compound & case & theory & remark & energy required to push the molecule through the adsorbed layer, relative to the gas [eV] \\
\hline
Si3H8 adsorbed on Si-terminated Mo3Si(110) precovered with 7.4 Br per nm² & 1.35 nm² cell & rev-vdW-DF2 & a rough estimate, and no saddle & 0.67 \\